DFT results

r2SCAN predicts that SrCaHgAs₂ (Cmc2₁, no. 36) has an electron effective mass of 0.10 m_e.
PBEsol gives LaAgS₂O₈ (P3̄m1, no. 164) a volume per atom of 15 Å³/atom.
LDA+SOC gives the (112̄0) surface plane of LaFeO₃ (R3̄c, no. 167) (thickness t = 5.4 Å) a work function Φ of 4.7 eV.
HSE06 predicts that the point defect Cd_Ca in CaSc₂Pt₃ (P4/mmm, no. 123) (site fraction 1/4) has an energy of substitution of 0.7 eV.
BEEF-vdW gives the (112̄0) surface plane of TlAsTe₂ (R3m, no. 160) (thickness t = 10.4 Å) a CBM depth below vacuum of 3.9 eV.
r2SCAN predicts that the point defect In_Cu in CuBC₄N₄ (P4̄3m, no. 215) (site fraction 1/4) has a unit-cell parameter a of 5.433 Å, a ⟨dNN⟩ (dopant site, 4-fold coordination) of 2.071 Å and a ΔV_atom/V_atom of 2.665 %.
PBEsol predicts that the (100) surface plane of Pt₄Pd₄Bi (I4/mmm, no. 139) (thickness t = 4.2 Å) has a work function Φ of 5.0 eV.
r2SCAN gives Zr₂Pd₂AlSb (I4̄2d, no. 122) a VRH shear modulus G of 59.86 GPa, a VRH Young's modulus of 155.4 GPa, a second-order elastic constant C11 of 195.8 GPa, a second-order elastic constant C12 of 96.08 GPa and a second-order elastic constant C13 of 94.37 GPa.